Calculated properties

Crystal, Theory, Work of separation [J m-2], Minimum distance across the interface d_min [angstrom], Interface dipole Δ [eV]
cubic RbMnF3(111) grown on hexagonal MoSe2(0001), r2SCAN+rVV10, 0.272, 2.90, 0.268